{"compound": "AgInS2 (silver indium sulfide)", "space_group": "R-3m", "method": "a fit to the RPA's screening (on r²SCAN's bands)", "inverse screening length [Å⁻¹]": 1.34}
{"compound": "Ge2SeS", "space_group": "Pmn21", "method": "a fit to the RPA's screening (on r²SCAN's bands)", "inverse screening length [Å⁻¹]": 1.23}
{"compound": "Cs2KAg3P2", "space_group": "R-3m", "method": "a fit to the RPA's screening (on r²SCAN's bands)", "inverse screening length [Å⁻¹]": 1.17}
{"compound": "SrBaK2Sb2", "space_group": "P-6m2", "method": "a fit to the RPA's screening (on r²SCAN's bands)", "inverse screening length [Å⁻¹]": 1.12}
{"compound": "alpha-lithium aluminum hexahydride", "method": "a fit to the RPA's screening (on r²SCAN's bands)", "inverse screening length [Å⁻¹]": 1.17}
{"compound": "Al2CuLiSe4", "space_group": "Pc", "method": "a fit to the RPA's screening (on r²SCAN's bands)", "inverse screening length [Å⁻¹]": 1.19}
{"compound": "AgLi2I3", "space_group": "P-3m1", "method": "a fit to the RPA's screening (on r²SCAN's bands)", "inverse screening length [Å⁻¹]": 1.20}
{"compound": "InBa2S3Br", "space_group": "Amm2", "method": "a fit to the RPA's screening (on r²SCAN's bands)", "inverse screening length [Å⁻¹]": 1.22}
{"compound": "BiTl3S3", "space_group": "R3m", "method": "a fit to the RPA's screening (on r²SCAN's bands)", "inverse screening length [Å⁻¹]": 1.19}
{"compound": "TlAlO2", "space_group": "P213", "method": "a fit to the RPA's screening (on r²SCAN's bands)", "inverse screening length [Å⁻¹]": 1.24}
{"compound": "Sr2PI", "space_group": "R-3m", "method": "a fit to the RPA's screening (on r²SCAN's bands)", "inverse screening length [Å⁻¹]": 1.17}
{"compound": "CdBi2S4", "space_group": "C2/m", "method": "a fit to the RPA's screening (on r²SCAN's bands)", "inverse screening length [Å⁻¹]": 1.24}
{"compound": "InSBr (indium sulfide bromide)", "space_group": "Pmn21", "method": "a fit to the RPA's screening (on r²SCAN's bands)", "inverse screening length [Å⁻¹]": 1.17}
{"compound": "CoPS (cobalt phosphosulfide)", "space_group": "Pca21", "method": "a fit to the RPA's screening (on r²SCAN's bands)", "inverse screening length [Å⁻¹]": 1.45}
{"compound": "WTeS", "space_group": "R3m", "method": "a fit to the RPA's screening (on r²SCAN's bands)", "inverse screening length [Å⁻¹]": 1.34}
{"compound": "β-NaFeO2-type zinc germanium nitride", "method": "a fit to the RPA's screening (on r²SCAN's bands)", "inverse screening length [Å⁻¹]": 1.42}
{"compound": "Na2KSb", "space_group": "Fm-3m", "method": "a fit to the RPA's screening (on r²SCAN's bands)", "inverse screening length [Å⁻¹]": 1.05}
{"compound": "Ag2S (silver sulfide)", "space_group": "Cmcm", "method": "a fit to the RPA's screening (on r²SCAN's bands)", "inverse screening length [Å⁻¹]": 1.35}
{"compound": "ZnKP", "space_group": "P63/mmc", "method": "a fit to the RPA's screening (on r²SCAN's bands)", "inverse screening length [Å⁻¹]": 1.17}
{"compound": "AlSrGeH", "space_group": "P3m1", "method": "a fit to the RPA's screening (on r²SCAN's bands)", "inverse screening length [Å⁻¹]": 1.19}
{"compound": "RbHSe (rubidium hydrogen selenide)", "space_group": "P4/nmm", "method": "a fit to the RPA's screening (on r²SCAN's bands)", "inverse screening length [Å⁻¹]": 1.16}
{"compound": "KTaS3", "space_group": "Cmc21", "method": "a fit to the RPA's screening (on r²SCAN's bands)", "inverse screening length [Å⁻¹]": 1.22}
{"compound": "gamma-tellurium dioxide", "method": "a fit to the RPA's screening (on r²SCAN's bands)", "inverse screening length [Å⁻¹]": 1.29}
{"compound": "Rb2O2 (rubidium peroxide)", "space_group": "Immm", "method": "a fit to the RPA's screening (on r²SCAN's bands)", "inverse screening length [Å⁻¹]": 1.31}
{"compound": "In2Ba3P4", "space_group": "Pnnm", "method": "a fit to the RPA's screening (on r²SCAN's bands)", "inverse screening length [Å⁻¹]": 1.17}
{"compound": "Zn2Si2As3P", "space_group": "C2", "method": "a fit to the RPA's screening (on r²SCAN's bands)", "inverse screening length [Å⁻¹]": 1.23}
{"compound": "Ba2PBr", "space_group": "Fd-3m", "method": "a fit to the RPA's screening (on r²SCAN's bands)", "inverse screening length [Å⁻¹]": 1.15}
{"compound": "NaBC", "space_group": "P63/mmc", "method": "a fit to the RPA's screening (on r²SCAN's bands)", "inverse screening length [Å⁻¹]": 1.32}
{"compound": "Cs2SBr6", "space_group": "Fm-3m", "method": "a fit to the RPA's screening (on r²SCAN's bands)", "inverse screening length [Å⁻¹]": 1.17}
{"compound": "KTl3Cl4", "space_group": "Im-3m", "method": "a fit to the RPA's screening (on r²SCAN's bands)", "inverse screening length [Å⁻¹]": 1.22}
{"compound": "Ge2SbTe2", "space_group": "R3m", "method": "a fit to the RPA's screening (on r²SCAN's bands)", "inverse screening length [Å⁻¹]": 1.18}
{"compound": "Hg2LiCsBr6", "space_group": "C2/m", "method": "a fit to the RPA's screening (on r²SCAN's bands)", "inverse screening length [Å⁻¹]": 1.20}